Simulation summary

[r2SCAN meta-GGA] orthorhombic CuAu14Zn intermetallic (Amm2, no. 38): states at Fermi level with spin-orbit coupling = 0.27 per eV per atom
[r2SCAN meta-GGA] cubic HfMnRu2 intermetallic (Fm-3m, no. 225): states at Fermi level with spin-orbit coupling = 0.65 per eV per atom, cohesive energy with spin-orbit coupling = 5.81 eV/atom
[r2SCAN meta-GGA] Hf2Cr4Zn3C3 (C2/c): states at Fermi level with spin-orbit coupling = 0.40 per eV per atom, cohesive energy with spin-orbit coupling = 4.77 eV/atom
[r2SCAN meta-GGA] monoclinic La8Co4Au intermetallic (C2/m, no. 12): states at Fermi level with spin-orbit coupling = 0.74 per eV per atom
[r2SCAN+rVV10] tetragonal lanthanum cobalt antimonide La2CoSb4 (P-4m2, no. 115): states at Fermi level with spin-orbit coupling = 0.40 per eV per atom
[r2SCAN meta-GGA] orthorhombic Zr2RuPt5 intermetallic (Pbam, no. 55): states at Fermi level with spin-orbit coupling = 0.59 per eV per atom, cohesive energy with spin-orbit coupling = 6.34 eV/atom
[r2SCAN meta-GGA] monoclinic yttrium scandium hafnium arsenide YScHf2As4 (P2/m, no. 10): states at Fermi level with spin-orbit coupling = 0.40 per eV per atom
[r2SCAN meta-GGA] orthorhombic La2NiAu3 intermetallic (Pmm2, no. 25): states at Fermi level with spin-orbit coupling = 0.71 per eV per atom
[r2SCAN+rVV10] hexagonal yttrium telluride YTe (P6_3/mmc, no. 194): states at Fermi level with spin-orbit coupling = 0.40 per eV per atom
[r2SCAN meta-GGA] Sr4ZnIr3O12 (P-1): states at Fermi level with spin-orbit coupling = 0.36 per eV per atom
[r2SCAN meta-GGA] Cu2PtGa (P21/m): states at Fermi level with spin-orbit coupling = 0.25 per eV per atom
[r2SCAN+rVV10] tetragonal lanthanum silver antimonide LaAgSb2 (P4/nmm, no. 129): states at Fermi level with spin-orbit coupling = 0.16 per eV per atom
[r2SCAN meta-GGA] ScRhBi (F-43m): states at Fermi level with spin-orbit coupling = 0.80 per eV per atom
[r2SCAN meta-GGA] hexagonal Zr5InPb3 intermetallic (P6_3/mcm, no. 193): states at Fermi level with spin-orbit coupling = 0.58 per eV per atom
[r2SCAN meta-GGA] Y3PdPt (P-1): states at Fermi level with spin-orbit coupling = 0.82 per eV per atom
[r2SCAN meta-GGA] tetragonal Ti4CrBi2 intermetallic (I4/mcm, no. 140): states at Fermi level with spin-orbit coupling = 0.26 per eV per atom
[r2SCAN meta-GGA] Zr5CoPb3 (P63/mcm): states at Fermi level with spin-orbit coupling = 0.86 per eV per atom
[r2SCAN+rVV10] monoclinic manganese tantalum sulfide Mn2TaS6 (C2/m, no. 12): states at Fermi level with spin-orbit coupling = 0.19 per eV per atom, cohesive energy with spin-orbit coupling = 4.59 eV/atom
[r2SCAN meta-GGA] Ca2IrAuC (P4/mmm): states at Fermi level with spin-orbit coupling = 0.33 per eV per atom
[r2SCAN meta-GGA] orthorhombic ordered Hf0.5Zr0.5Pd (Amm2, no. 38): states at Fermi level with spin-orbit coupling = 0.53 per eV per atom
[r2SCAN meta-GGA] Au4In2Ge (P-1): states at Fermi level with spin-orbit coupling = 0.34 per eV per atom
[r2SCAN meta-GGA] orthorhombic HfTi5Pd6 intermetallic (Cmmm, no. 65): states at Fermi level with spin-orbit coupling = 0.81 per eV per atom
[r2SCAN+rVV10] tetragonal NiBi4 intermetallic (P4/nbm, no. 125): states at Fermi level with spin-orbit coupling = 0.51 per eV per atom
[r2SCAN+rVV10] tetragonal calcium lanthanum telluride CaLa5Te8 (I-4, no. 82): states at Fermi level with spin-orbit coupling = 0.56 per eV per atom